Calculations on SrV2O5 in P21/m with DFT (PBEsol) (remark: doubtful: it relaxed to a cell whose proportions differ from the given one's by over 8%) yield a maximum spin magnetic moment on a single atom of 0.883 Bohr magnetons.

With r2SCAN meta-GGA, we obtain for the (010) surface of LiMnF4 in P21/c (7.0 Å film) a maximum spin magnetic moment on a single atom of 3.439 Bohr magnetons.

With DD-r2SCANH, we obtain for VH4O2Cl2 in C2/m (remark: not the ground state) a maximum spin magnetic moment on a single atom of 2.695 Bohr magnetons.

Calculations on CaMnSi2O6 in C2/c with r2SCAN+rVV10 (remark: not the ground state) yield a maximum spin magnetic moment on a single atom of 4.358 Bohr magnetons.

Calculations on a CoSnF6(10-10) slab in R-3 (4.5 Å film) with HSE06 hybrid DFT yield a maximum spin magnetic moment on a single atom of 2.711 Bohr magnetons.

With r2SCAN meta-GGA, we obtain for Rh substituting for Ag in delafossite AgInO2 in R-3m (1 in 7) (remark: doubtful: differences from other cells or methods may come from unequal k-meshes, smearings or other settings) a maximum spin magnetic moment on a single atom of 1.431 Bohr magnetons.

With r2SCAN meta-GGA, we obtain for a (100) surface slab of diiron trioxide (about 10 Å thick, with V for the outermost Fe) a maximum spin magnetic moment on a single atom of 3.801 Bohr magnetons.

With DFT (PBEsol), we obtain for NiTi2O5 in Cmcm a maximum spin magnetic moment on a single atom of 1.509 Bohr magnetons.

With DFT (PBEsol), we obtain for Nb substituting for Bi (site 1 of 2) in BiTaO4 in P-1 (1 in 4) (remark: doubtful: differences from other cells or methods may come from unequal k-meshes, smearings or other settings) a maximum spin magnetic moment on a single atom of 0.761 Bohr magnetons.

With HSE06+D3(BJ), we obtain for a 2D form of Hf2VS3Se3 in Cm (2 layers) a maximum spin magnetic moment on a single atom of 1.164 Bohr magnetons.

Calculations on α-CuP2O4H4 with r2SCAN+D4 yield a maximum spin magnetic moment on a single atom of 0.729 Bohr magnetons.

With HSE06 hybrid DFT, we obtain for SrPbZnReO6 in I-4 a maximum spin magnetic moment on a single atom of 0.885 Bohr magnetons.